DFT results

Crystal	Case	Theory	Remark	Result
Al(CH₃CH(CH₂)CH₃)F₂* → AlF₂* + CH₃CH(CH₂)CH₃* on the Al-terminated D0_23-ZrAl₃(110) surface	-	r2SCAN+rVV10//rev-vdW-DF2	the same calculation in rev-vdW-DF2 missed its lab check; the top lies below the separated reactants or products	forward activation barrier from the adsorbed reactant 0.58 eV; transition-state level on the energy profile, with the gas-phase reactant as zero -1.83 eV
the reaction Ni(dmap)2* → Ni(CH3N(CH3)CH2C(CH3)O)(dmap)* + H* on Ni/Si-terminated NiSi(111) precovered with 3.9 I per nm²	1.54 nm² cell, dmap: 1-dimethylamino-2-propoxide	RPBE//rev-vdW-DF2	the saddle has no imaginary mode on a rigid slab	forward activation barrier from the adsorbed reactant 2.30 eV
reaction AlH(hfac)* → Al(hfac)* + H* on Cu(111)	hfac: hexafluoroacetylacetonate	r2SCAN+rVV10//rev-vdW-DF2	the same calculation in rev-vdW-DF2 missed its lab check	forward activation barrier from the adsorbed reactant 0.19 eV
the reaction Ir(CH2CHCHCH2)(Cp)* → Ir(CH2CHCCH2)(Cp)* + H* on Ir(211) precovered with 5.5 H per nm²	1.82 nm² cell	optB88-vdW//rev-vdW-DF2	the same calculation in rev-vdW-DF2 missed its lab check on clean surfaces' barriers	forward activation barrier from the adsorbed reactant 0.92 eV; transition-state level on the energy profile, with the gas-phase reactant as zero -2.38 eV